First-principles data

* hexagonal Al3 Pd1 Si2 Zr3 (P-62m, #189): r²SCAN elastic tensor component C11 199 GPa, elastic tensor component C12 106 GPa, elastic tensor component C13 110 GPa, elastic tensor component C33 216 GPa, elastic tensor component C44 98.5 GPa
* tetragonal Cu5 Ta1 Zn4 (P4/mmm, #123): r²SCAN elastic tensor component C11 179 GPa, elastic tensor component C12 131 GPa, elastic tensor component C13 135 GPa, elastic tensor component C33 157 GPa, elastic tensor component C44 107 GPa, elastic tensor component C66 76.8 GPa